Simulation summary

Compound; System; Method; Remark; Result
unsupported 12-cation-layer Hf₀.₅Zr₀.₅O₂ (100) slab cleaved from the antipolar Pbca phase; indices based on a 10.0 × 5.2 × 5.1 Å unit cell, layered Hf/Zr ordering, bare surfaces; one-shot HSE06 on r²SCAN+rVV10 orbitals and geometries; "not checked against measurements; the k-mesh can miss a band edge"; "IP (average of both sides) 8.15 eV; mean of the top- and bottom-surface EAs 2.83 eV; computed energy band gap (counting any surface states) 5.32 eV"
vacuum-separated ZrO₂ (110) slab containing 6 cation planes and constructed from the tetragonal structure (space group P42/nmc); top and bottom surfaces each with 2 HF added per 26 Å², Miller indices of the 3.6 × 3.6 × 5.2 Å cell; r²SCAN+rVV10; "not checked against measurements; sensitive to the arrangement of H; the k-mesh can miss a band edge"; "IP (average of both sides) 7.53 eV; mean of the top- and bottom-surface EAs 2.79 eV; computed energy band gap (counting any surface states) 4.73 eV"
free-standing wurtzite (P6_3mc) ZnO(0001) slab with 6 cation layers; 2×2 supercell, 2 Cl⁻ adsorbed on the positive surface and as many H⁺ on the negative surface per 36 Å² cell; one-shot HSE06 on r²SCAN+rVV10 orbitals and geometries; "not checked against measurements; sensitive to the arrangement of H; the k-mesh can miss a band edge"; "ionisation energy of the positively polarised face 7.93 eV; ionization energy (IE) at the face with negative polarization charge 5.50 eV; P+ surface electron affinity 5.54 eV; χ (P⁻ surface) 3.11 eV; computed energy band gap (counting any surface states) 2.39 eV"
vacuum-separated Hf₀.₅Zr₀.₅O₂ (1̄11) slab containing 6 cation layers and constructed from the monoclinic structure (space group P21/c); Hf and Zr in alternate planes, bare, doped with 1 Ge for Hf per 44 Å² cell, dopants in the outermost cation layer; one-shot HSE06 on r²SCAN+rVV10 orbitals and geometries; "not checked against measurements; the k-mesh can miss a band edge"; "IE (dopant-side face) 7.38 eV; ionization energy (IE) on the side opposite the dopants 7.59 eV; E_vac − E_CBM at the surface near the dopants 2.28 eV; E_vac − E_CBM at the far surface 2.50 eV; computed energy band gap (counting any surface states) 5.09 eV"
unsupported ultrathin film of alpha-phase Al₂O₃ (corundum, R3̄c) consisting of 6 cation layers parallel to (112̄0); indices referred to a 4.8 × 4.8 × 13.0 Å cell, in-plane lattice parameters optimized, as-cut areas used, clean surfaces; one-shot HSE06 on r²SCAN+rVV10 orbitals and geometries; "not checked against measurements; the k-mesh can miss a band edge"; "IP (average of both sides) 8.14 eV; mean of the top- and bottom-surface EAs 3.03 eV; computed energy band gap (counting any surface states) 5.11 eV"
unsupported 6-cation-layer HfO₂ (100) slab cleaved from the antipolar Pbca phase; top and bottom surfaces each with 1 H₂O added per 26 Å², Miller indices of the 10.0 × 5.2 × 5.0 Å cell; one-shot HSE06 on r²SCAN+rVV10 orbitals and geometries; "not checked against measurements; sensitive to the arrangement of H; the k-mesh can miss a band edge"; "IP (average of both sides) 7.60 eV; mean of the top- and bottom-surface EAs 1.56 eV; computed energy band gap (counting any surface states) 6.04 eV"
free-standing (001) slab of polar orthorhombic (Pca21) HfO₂ with 6 cation layers; polar c axis, 1×2 cell, 2 OH⁻ on the P+ face and 2 H⁺ on the P− face, 2 Dy_Hf + 1 V_O per 52 Å² cell, Dy in the outermost cation layer of the P− face; one-shot HSE06 on r²SCAN+rVV10 orbitals and geometries; "not checked against measurements; sensitive to the arrangement of H; the k-mesh can miss a band edge; 4f levels left out"; "ionisation energy of the positively polarised face 7.63 eV; ionization energy (IE) at the face with negative polarization charge 6.65 eV; P+ surface electron affinity 2.64 eV; χ (P⁻ surface) 1.66 eV; computed energy band gap (counting any surface states) 4.99 eV"
free-standing rutile (P42/mnm) TiO₂(001) slab with 7 cation layers; adsorbate-free; r²SCAN+rVV10; "not checked against measurements; the k-mesh can miss a band edge"; "IP (average of both sides) 6.11 eV; mean of the top- and bottom-surface EAs 3.95 eV; computed energy band gap (counting any surface states) 2.17 eV"
vacuum-separated HfO₂ (101) slab containing 6 cation planes and constructed from the tetragonal structure (space group P42/nmc); both faces clean, 1 O vacancy and 1 substitutional Ca (Hf site, mid-film) per 45 Å² cell, (hkl) in the 3.6 × 3.6 × 5.2 Å setting; r²SCAN+rVV10; "not checked against measurements; the doped film is only metastable; the k-mesh can miss a band edge"; "E_vac − E_VBM at the surface with the higher E_vac 7.15 eV; ionization energy of the surface with the lower vacuum level 6.91 eV; electron affinity (EA) at the higher-vacuum-level face 2.55 eV; electron affinity relative to the lower of the film's two vacuum levels 2.31 eV; computed energy band gap (counting any surface states) 4.60 eV"
substrate-free film of 7 cation planes cut parallel to (100) from a halite-type MgO crystal (Fm-3m); 3×3 cell, bare, doped with 1 Ca for Mg per 79 Å² cell, dopants in the outermost cation layer; r²SCAN+rVV10; "not checked against measurements; the k-mesh can miss a band edge"; "IE (dopant-side face) 5.07 eV; ionization energy (IE) on the side opposite the dopants 5.46 eV; E_vac − E_CBM at the surface near the dopants 1.05 eV; E_vac − E_CBM at the far surface 1.45 eV; computed energy band gap (counting any surface states) 4.01 eV"
free-standing wurtzite (P6_3mc) GaN(101̄0) slab with 6 cation layers; 2×1 lateral supercell (A = 33 Å²), top and bottom surfaces each carrying 2 HF; one-shot HSE06 on r²SCAN+rVV10 orbitals and geometries; "not checked against measurements; sensitive to the arrangement of H; the k-mesh can miss a band edge"; "IP (average of both sides) 8.59 eV; mean of the top- and bottom-surface EAs 5.08 eV; computed energy band gap (counting any surface states) 3.50 eV"
free-standing rutile (P42/mnm) GeO₂(001) slab with 13 cation layers; adsorbate-free; one-shot HSE06 on r²SCAN+rVV10 orbitals and geometries; "this method missed its lab check; the k-mesh can miss a band edge"; ionization energy from the bulk VBM averaged over both surfaces 8.03 eV
a free-standing (110) film of 3 cation layers cut from zinc blende (F-43m) AlN; indexed on a 4.4 × 4.4 × 4.4 Å cell, bare; HSE06 on r²SCAN+rVV10 geometries; "not checked against measurements; the k-mesh can miss a band edge"; "IP (average of both sides) 5.84 eV; mean of the top- and bottom-surface EAs 3.04 eV; computed energy band gap (counting any surface states) 2.79 eV"
free-standing (001) slab of polar orthorhombic (Pca21) Hf₀.₅Zr₀.₅O₂ with 6 cation layers; polar axis c, Hf and Zr in alternate planes, 1×2 cell, with 2 × (OH⁻ added on the positive face and H⁺ added on the negative face), doped with 1 Sr for Hf and 1 O vacancy per 53 Å² cell, dopants in the outermost cation layer at the polarization's positive face; r²SCAN+rVV10; "not checked against measurements; includes a lasting rearrangement of the host; sensitive to the arrangement of H; the k-mesh can miss a band edge"; "ionisation energy of the positively polarised face 7.06 eV; ionization energy (IE) at the face with negative polarization charge 5.54 eV; P+ surface electron affinity 3.21 eV; χ (P⁻ surface) 1.68 eV; computed energy band gap (counting any surface states) 3.85 eV"